Computed values

Li4Ni3Cr3Te2O16 (space group No. 8) | r2SCAN+U | size of the spin moment per nickel atom with spin-orbit interaction included: 1.58 μB | total spin magnetization with SOC: 1.44 μB per formula unit
Cs2Pt3USe6 (space group Fmmm) | r2SCAN+rVV10 | size of the spin moment per uranium atom with spin-orbit interaction included: 1.78 μB | total spin magnetization with SOC: 1.90 μB per formula unit